DFT results

| Crystal | Space group | Theory | Remark | Weak-field ordinary Hall coefficient at 295 K with the magnetic field along the a axis [×10⁻¹⁰ m³/C] | Ordinary Hall resistivity per unit field ρ_H/B at 295 K for weak B along c (negative for electron-like conduction) [×10⁻¹⁰ m³/C] | Direction-averaged initial slope dρ_H/dB of the ordinary Hall resistivity at 295 K (negative if electron-like) [×10⁻¹⁰ m³/C] | Hall mobility μ_H limited by electron-phonon scattering (T = 295 K, from orientationally averaged quantities) [cm² V⁻¹ s⁻¹] |
|---|---|---|---|---|---|---|---|
| TlPd2Li | I4/mmm, No. 139 | PBEsol + Boltzmann transport with electron-phonon scattering | the same calculation in r2SCAN missed its lab check on Hall coefficients for a constant mean free path; so anisotropic that a polycrystal's value can lie far from the mean | -0.820 | 1.26 | -0.127 | 2.6 |